First-principles data

At the r²SCAN level, the (111) surface of Mn2VAl (Fm-3m) (ending in half a plane of Mn over Al and, on the other side, ending in half a plane of Mn over V) shows an average surface energy of 2.24 J m⁻² and a directionally averaged mean tensile surface stress f of 0.7 N/m. According to r²SCAN, the MgCaBa<sub>4</sub> (100) surface (P4/mmm) (terminated by 2 Ba (out of Ba<sub>2</sub>Ca) over Ba<sub>2</sub>Mg and, on the other side, terminated by Ca (out of Ba<sub>2</sub>Ca) over Ba<sub>2</sub>Mg) has an average surface energy of 0.43 J m⁻² and a directionally averaged mean tensile surface stress f of 0.3 N/m. According to r²SCAN+rVV10, the ordered AgInTe<sub>1.5</sub>S<sub>0.5</sub> (20-1) surface (C2) (terminated by Ag over S and, on the other side, terminated by Te over In) has an average surface energy of 0.44 J m⁻² and a directionally averaged mean tensile surface stress f of 0.0 N/m. According to r²SCAN, the (111) surface of Ta3Zn2N (P4132) (ending in Zn over Ta3N and, on the other side, ending in 3 Zn over 3 Ta) has an average surface energy of 2.67 J m⁻² and a directionally averaged mean tensile surface stress f of 1.9 N/m. At the r²SCAN level, the Zn<sub>4</sub>CuRhLa<sub>2</sub> (001) surface (Amm2) (terminated by La over 2 Zn and Rh and, on the other side, terminated by La over 2 Zn and Cu) shows an average surface energy of 1.06 J m⁻² and a directionally averaged mean tensile surface stress f of 1.4 N/m. According to r²SCAN+rVV10, the C<sub>9</sub>H<sub>11</sub>ClCuN<sub>6</sub> (100) surface (Pmn2<sub>1</sub>) (terminated by H over H and N and, on the other side, terminated by CuC<sub>3</sub>N<sub>2</sub>H<sub>3</sub>Cl over H) has an average surface energy of 0.27 J m⁻², an energy separation of unfilled surface states below the conduction-band bottom of 0.86 eV and a directionally averaged mean tensile surface stress f of 0.4 N/m. According to r²SCAN+U, the double perovskite TaCrCa<sub>2</sub>O<sub>6</sub> (001) surface (terminated by 2 O over CrTa and, on the other side, terminated by Ca<sub>2</sub>O<sub>2</sub> over 2 O) has an average surface energy of 1.48 J m⁻², an E − E<sub>VBM</sub> of occupied surface states of 0.62 eV, an energy separation of unfilled surface states below the conduction-band bottom of 0.23 eV and a directionally averaged mean tensile surface stress f of 1.0 N/m. At the r²SCAN level, the HgCu<sub>2</sub>SiSe<sub>3</sub>S (11-1) surface (Cm) (terminated by a half layer of Hg over S and, on the other side, terminated by a half layer of Hg over Se) shows an average surface energy of 0.39 J m⁻² and a directionally averaged mean tensile surface stress f of -0.4 N/m. According to r²SCAN, the Heusler AlPd<sub>2</sub>Sc (111) surface (Fm-3m) (terminated by a half layer of Pd over Sc and, on the other side, terminated by a half layer of Pd over Al) has an average surface energy of 1.62 J m⁻² and a directionally averaged mean tensile surface stress f of 1.5 N/m. At the r²SCAN level, the SnAgLi<sub>2</sub> (100) surface (F-43m) (terminated by LiSn over LiAg and, on the other side, terminated by LiAg over LiSn) shows an average surface energy of 0.92 J m⁻² and a directionally averaged mean tensile surface stress f of 0.5 N/m. At the r²SCAN+rVV10 level, the La<sub>4</sub>SiAs<sub>2</sub> (110) surface (I-42d) (terminated by Si over LaAs and, on the other side, terminated by LaAs over 2 La) shows an average surface energy of 1.17 J m⁻² and a directionally averaged mean tensile surface stress f of 0.1 N/m. According to r²SCAN+U, the GaMnSr<sub>2</sub>O<sub>5</sub> (110) surface (Ima2) (terminated by a half layer of Mn over SrO) has an average surface energy of 1.15 J m⁻², an E − E<sub>VBM</sub> of occupied surface states of 0.31 eV and a directionally averaged mean tensile surface stress f of 0.6 N/m. At the r²SCAN level, the ordered Mg<sub>0.75</sub>Cd<sub>0.25</sub>S (110) surface (P-43m) (terminated by MgCdS<sub>2</sub> over Mg<sub>2</sub>S<sub>2</sub> and, on the other side, terminated by Mg<sub>2</sub>S<sub>2</sub> over MgCdS<sub>2</sub>) shows an average surface energy of 0.62 J m⁻², an E − E<sub>VBM</sub> of occupied surface states of 0.23 eV and a directionally averaged mean tensile surface stress f of 0.0 N/m. According to r²SCAN, the ordered Hf<sub>1.5</sub>Ti<sub>0.5</sub>N (011) surface (Amm2) (terminated by Ti over N and, on the other side, terminated by Hf over N) has an average surface energy of 2.78 J m⁻² and a directionally averaged mean tensile surface stress f of 2.8 N/m. According to r²SCAN, the (01-12) surface of K8Na3Tl13 (R-3m) (ending in 2 Na over K and, on the other side, ending in K over Tl) has an average surface energy of 0.33 J m⁻² and a directionally averaged mean tensile surface stress f of 0.2 N/m. At the r²SCAN+rVV10 level, the Bi<sub>2</sub>Ge<sub>3</sub>Te<sub>6</sub> (01-18) surface (R3m) (terminated by Ge over Te, Te, Ge, Te and Ge and, on the other side, terminated by Te over Bi, Te, Bi, Te, Ge and Te) shows an average surface energy of 0.42 J m⁻² and a directionally averaged mean tensile surface stress f of 0.4 N/m. According to r²SCAN, the Ga<sub>3</sub>Ti<sub>2</sub>Zr<sub>3</sub> (10-11) surface (P6<sub>3</sub>/mcm) (terminated by 2 Zr over TiGa and, on the other side, terminated by TiGa over ZrGa) has an average surface energy of 2.02 J m⁻² and a directionally averaged mean tensile surface stress f of 0.9 N/m. According to r²SCAN+rVV10, the SnPbTe<sub>2</sub> (01-18) surface (R3m) (terminated by Te over Pb and, on the other side, terminated by Sn over Te) has an average surface energy of 0.36 J m⁻² and a directionally averaged mean tensile surface stress f of 0.2 N/m. At the r²SCAN level, the Be<sub>12</sub>Mo (100) surface (I4/mmm) (terminated by MoBe<sub>4</sub> over Be and, on the other side, terminated by Be over Be and 4 Be) shows an average surface energy of 2.47 J m⁻² and a directionally averaged mean tensile surface stress f of 1.4 N/m. At the r²SCAN level, the Ni<sub>7</sub>Si<sub>8</sub> (001) surface (P2/m) (terminated by Si over Ni, Ni, Si, Si and 2 Ni and, on the other side, terminated by Si over Ni) shows an average surface energy of 1.57 J m⁻² and a directionally averaged mean tensile surface stress f of -1.1 N/m. At the r²SCAN level, the (001) surface of Mn3Co (Immm) (ending in 2 Mn over MnCo and, on the other side, ending in MnCo over 2 Mn) shows an average surface energy of 2.03 J m⁻² and a directionally averaged mean tensile surface stress f of 0.6 N/m. According to r²SCAN, the Cu<sub>3</sub>NbP<sub>4</sub>O<sub>16</sub> (100) surface (Pm) (terminated by O over 2 O, O and P and, on the other side, terminated by 2 O over O and Cu) has an average surface energy of 0.36 J m⁻² and a directionally averaged mean tensile surface stress f of 0.3 N/m. At the r²SCAN level, the Heusler InZrAu<sub>2</sub> (111) surface (Fm-3m) (terminated by In over Au and, on the other side, terminated by Au over Zr) shows an average surface energy of 1.04 J m⁻² and a directionally averaged mean tensile surface stress f of 2.3 N/m. According to r²SCAN, the RuCo<sub>2</sub>ScC (001) surface (P4/mmm) (terminated by Co<sub>2</sub>C over ScRu and, on the other side, terminated by ScRu over Co<sub>2</sub>C) has an average surface energy of 2.18 J m⁻² and a directionally averaged mean tensile surface stress f of 2.6 N/m. According to r²SCAN, the Zn<sub>3</sub>Ba<sub>2</sub>As<sub>2</sub>O<sub>2</sub> (101) surface (I4/mmm) (terminated by As over Zn and, on the other side, terminated by ZnO over As) has an average surface energy of 0.77 J m⁻² and a directionally averaged mean tensile surface stress f of 0.8 N/m. At the r²SCAN level, the Ni<sub>3</sub>Ca (0001) surface (R-3m) (terminated by Ni over Ca and, on the other side, terminated by Ca over 3 Ni) shows an average surface energy of 1.26 J m⁻² and a directionally averaged mean tensile surface stress f of 2.4 N/m. According to r²SCAN, the MgCaSrBaSi<sub>2</sub>O<sub>8</sub> (10-11) surface (P3m1) (terminated by a half layer of Mg over SrO<sub>2</sub> and, on the other side, terminated by a half layer of Mg over CaO<sub>2</sub>) has an average surface energy of 1.26 J m⁻² and a directionally averaged mean tensile surface stress f of 0.2 N/m. According to r²SCAN, the (111) surface of Ag3BiO4 (P-43n) (ending in O over 3 Ag and, on the other side, ending in Bi over 3 O) has an average surface energy of 0.45 J m⁻² and a directionally averaged mean tensile surface stress f of 0.7 N/m. At the r²SCAN level, the IrRh<sub>3</sub>Sr<sub>2</sub>Sb<sub>4</sub> (100) surface (P-4m2) (terminated by SrRh<sub>2</sub>Sb<sub>2</sub> over SrRhIrSb<sub>2</sub> and, on the other side, terminated by SrRhIrSb<sub>2</sub> over SrRh<sub>2</sub>Sb<sub>2</sub>) shows an average surface energy of 0.76 J m⁻² and a directionally averaged mean tensile surface stress f of 1.9 N/m. According to r²SCAN, the L21 AlHfCu<sub>2</sub> (100) surface (terminated by HfAl over 2 Cu and, on the other side, terminated by 2 Cu over HfAl) has an average surface energy of 2.10 J m⁻² and a directionally averaged mean tensile surface stress f of 3.3 N/m. At the r²SCAN level, the InBiO<sub>2</sub> (0001) surface (P6<sub>3</sub>/mmc) (terminated by O over In and, on the other side, terminated by Bi over O) shows an average surface energy of 0.97 J m⁻² and a directionally averaged mean tensile surface stress f of 0.0 N/m. At the r²SCAN level, the (011) surface of Fe2CoAl (Immm) (ending in Fe over Co and, on the other side, ending in Al over Fe) shows an average surface energy of 2.49 J m⁻² and a directionally averaged mean tensile surface stress f of 2.1 N/m.